Computed values

[DFT-HSE06] RhPd3Te6 (R3) (remark: doubtful): density of states N(E) averaged over approximately EF ± 0.4 eV = 0.404 states/eV per atom
[DFT-r2SCAN] Ta3In (Pm-3n), neutral Ta-on-In antisite, 32-atom cell: density of states N(E) averaged over approximately EF ± 0.4 eV = 1.036 states/eV per atom
[DFT-r2SCAN] HfZr2TiN4 (P3m1), point defect Sc_Zr (site 2 of 2), on 1 of 8 sublattice sites: density of states N(E) averaged over approximately EF ± 0.4 eV = 0.265 states/eV per atom
[DFT-HSE06] Zr4NiSi4 (C2/m) (remark: doubtful: the average over energy may be far from the value at the Fermi level itself, and can even change the other way): density of states N(E) averaged over approximately EF ± 0.4 eV = 0.377 states/eV per atom
[DFT-PBEsol] Mg2PtSn (P4/mmm), point defect Cu_Pt, on 1 of 8 sublattice sites: density of states N(E) averaged over approximately EF ± 0.4 eV = 0.355 states/eV per atom
[vdW-DF-cx] TiRhAs (P31m), neutral point defect V_Rh, 27 atoms/cell: density of states N(E) averaged over approximately EF ± 0.4 eV = 0.792 states/eV per atom
[DFT-PBEsol] HfFePd6 (P4/mmm), neutral point defect V_Pd (next to 4 Hf and 8 Pd), 32 atoms/cell: density of states N(E) averaged over approximately EF ± 0.4 eV = 0.709 states/eV per atom, DOS spin polarization near EF = -33.47 %, total spin moment ms of the cell = 17.09 μB, maximum local spin moment = 3.336 μB
[BEEF-vdW] HfTa5Ag2 (P-4m2): density of states N(E) averaged over approximately EF ± 0.4 eV = 1.015 states/eV per atom